r2SCAN gives YSbO3 (P2_1/c) a static k value of 9.9.